{"compound": "4H-silicon carbide", "space_group": "P6_3mc", "system": "vanadium-on-Si substitution paired with an As-on-Si substitution, 4H polytype, charge 0, spin 1, on the hexagonal site of Si and the quasi-cubic site of Si, about Cs symmetry, nucleus: Si with 4 C at 1.84 to 1.90 Å, 3.1 Å from the atom with the most spin, mean of 2 alike", "method": "hybrid DFT (HSE06)", "net spin on the atom (in its Voronoi cell) [electrons]": 0.008, "net s spin on the atom (in its PAW sphere) [electrons]": 0.003, "net p spin on the atom (in its PAW sphere) [electrons]": 0.004}